First-principles data

Compound & Space group & Functional & Result & experimental value \\
\hline
BiI$_{2}$Br & C2/m & r²SCAN+D4 & density 5.38 g/cm³; energy above competing phases 32 meV/atom & - \\
strontium tellurite (SrTeO$_{3}$) & R3m & r2SCAN & density 4.77 g/cm³; cohesive energy 4.42 eV/atom & SrTeO3 (phase not stated): density = 4.82 g/cm³ \\
Cs$_{2}$LuF$_{5}$ (cesium lutetium fluoride) & I-4m2 & r2SCAN & density 4.82 g/cm³; energy above competing phases 78 meV/atom; cohesive energy 4.89 eV/atom & - \\
Na$_{2}$Li$_{2}$Cu$_{4}$S$_{5}$ (sodium lithium copper sulfide) & R-3m & r²SCAN+rVV10 & density 3.66 g/cm³; energy above competing phases 36 meV/atom; cohesive energy 3.68 eV/atom; states at Fermi level 0.32 per eV per atom & - \\
KH$_{2}$PO$_{3}$S & Cm & r2SCAN & density 2.20 g/cm³ & - \\
intermetallic CsPtAg & P-6m2 & r2SCAN & density 7.62 g/cm³; energy above competing phases 301 meV/atom; cohesive energy 2.93 eV/atom & - \\
Sr2CuSbI2 & R3m & r²SCAN+rVV10 & density 4.91 g/cm³; energy above competing phases 22 meV/atom; cohesive energy 3.65 eV/atom & - \\
CaCd$_{2}$Sb$_{2}$ (calcium cadmium antimonide) & P-3m1 & r2SCAN & density 5.84 g/cm³; energy above competing phases -61 meV/atom; cohesive energy 2.46 eV/atom & - \\
vacancy-ordered double perovskite dipotassium hexachloropalladate & - & r2SCAN & density 2.84 g/cm³; energy above competing phases -112 meV/atom; cohesive energy 2.91 eV/atom & - \\
BiThI & P4/nmm & r²SCAN+rVV10 & density 9.51 g/cm³; energy above competing phases 450 meV/atom; cohesive energy 4.06 eV/atom; states at Fermi level 1.09 per eV per atom & - \\
ZrGeSb & Pnma & PBEsol & density 7.63 g/cm³; states at Fermi level 0.43 per eV per atom & - \\
Ba$_{5}$O$_{6}$ & Cm & PBEsol & density 6.02 g/cm³ & - \\
W4P4Se5S6 & P3 & r²SCAN+rVV10 & density 5.36 g/cm³; energy above competing phases 38 meV/atom; cohesive energy 4.72 eV/atom & - \\
CsCaAuHg3 & P21/m & r2SCAN & density 8.47 g/cm³; energy above competing phases 39 meV/atom; cohesive energy 1.71 eV/atom; states at Fermi level 0.54 per eV per atom & - \\
Al$_{2}$Na$_{2}$SeS$_{3}$ & Fmm2 & r2SCAN & density 2.74 g/cm³; energy above competing phases 43 meV/atom; cohesive energy 3.92 eV/atom & - \\
chalcopyrite CuAlSe2 & I-42d & r2SCAN & density 4.77 g/cm³; energy above competing phases -37 meV/atom; cohesive energy 3.89 eV/atom & density = 4.7 g/cm³ (chalcopyrite) \\
(HF)(ClF) & Cmc21 & r²SCAN+D4 & density 2.04 g/cm³; energy above competing phases 72 meV/atom & - \\
Na$_{5}$O$_{2}$Cl & I4/mcm & r²SCAN+rVV10 & density 2.30 g/cm³; energy above competing phases 114 meV/atom; cohesive energy 3.04 eV/atom & - \\
BeOHF & R3 & r²SCAN+rVV10 & density 2.00 g/cm³; energy above competing phases 33 meV/atom; cohesive energy 4.96 eV/atom & - \\
FeCoP (iron cobalt phosphide) & Pnma & r2SCAN & density 7.50 g/cm³; energy above competing phases -30 meV/atom; cohesive energy 4.69 eV/atom; states at Fermi level 0.25 per eV per atom & - \\
LuFe4P12 & Im-3 & r2SCAN & density 5.52 g/cm³; energy above competing phases 50 meV/atom; cohesive energy 4.25 eV/atom; states at Fermi level 0.36 per eV per atom & - \\
Ba$_{2}$HfZrO$_{6}$ (barium hafnium zirconium oxide) & Fm-3m & r2SCAN & density 7.22 g/cm³; energy above competing phases 0 meV/atom; cohesive energy 6.94 eV/atom & - \\
LiGeON & Pca2$_{1}$ & r²SCAN+rVV10 & density 4.23 g/cm³; energy above competing phases -12 meV/atom; cohesive energy 4.69 eV/atom & - \\
RbBiF$_{4}$ (rubidium bismuth fluoride) & P2$_{1}$ & rev-vdW-DF2 & density 4.86 g/cm³; energy above competing phases 49 meV/atom & RbBiF4 (Fm-3m): density = 6.3 g/cm³ \\
CsRbPdC$_{2}$ (cesium rubidium palladium carbide) & Pmn2$_{1}$ & r²SCAN+rVV10 & density 4.24 g/cm³; energy above competing phases 23 meV/atom; cohesive energy 4.32 eV/atom & - \\
Nb$_{3}$Na$_{4}$SbO$_{12}$ & R3c & r2SCAN & density 4.82 g/cm³; energy above competing phases 8 meV/atom; cohesive energy 5.51 eV/atom & - \\
CrCoLi$_{6}$O$_{4}$F$_{4}$ & P2/m & r²SCAN+U & density 3.71 g/cm³; energy above competing phases 6 meV/atom & - \\
Nb2CAs MAX phase & P63/mmc & r²SCAN+rVV10 & density 7.93 g/cm³; energy above competing phases -7 meV/atom; cohesive energy 6.86 eV/atom; states at Fermi level 0.33 per eV per atom & density = 8.05 g/cm³ \\
CaIn$_{3}$P$_{3}$ (calcium indium phosphide) & P3m1 & r2SCAN & density 4.51 g/cm³; energy above competing phases 16 meV/atom; cohesive energy 3.43 eV/atom & - \\
tantalum(V) iodide (TaI$_{5}$) & Pnma & rev-vdW-DF2 & density 5.89 g/cm³; energy above competing phases -77 meV/atom & density = 5.8 g/cm³ (orthorhombic) \\
Zr$_{2}$Te (zirconium telluride) & P4/nmm & r²SCAN+D4 & density 6.90 g/cm³; energy above competing phases 78 meV/atom; states at Fermi level 0.43 per eV per atom & - \\
intermetallic NbNiIn & F-43m & r²SCAN+rVV10 & density 8.45 g/cm³; energy above competing phases 65 meV/atom; cohesive energy 4.95 eV/atom & - \\